Compound & Space group & Method & Compression modulus [GPa] \\
\hline
Ca6O2SiSn & Pmma & SevenNet-l3i5+D3(BJ) (machine-learned potential) & 72 \\